Computed values

TiAu$_{8}$ (I4/mmm, No. 139) was studied in DFT-LDA, where its density of states within about 0.4 eV of the Fermi level equals 0.688 states/eV per atom.
Tungsten substituting for calcium ($\mathrm{W_{Ca}}$) in SrCaGaSi (Amm2, No. 38) (1 out of 7) was studied in OFR2 (remark: doubtful: it includes the strain energy of another functional's geometry), where its substitution energy equals 4.1 eV.
A (001) slab of Na$_{2}$AgCl$_{3}$ (Immm, No. 71) (t$_{film}$ = 11.7 Å) was studied in HSEsol, where its ionization energy equals 6.1 eV.
Within WC, CoPd$_{2}$Al$_{3}$ (P4/mmm, No. 123) is found to have a density of states within about 0.4 eV of the Fermi level of 0.416 states/eV per atom, a spin polarisation near the Fermi level of 4.40 % and a largest spin moment on one atom of 0.475 μB.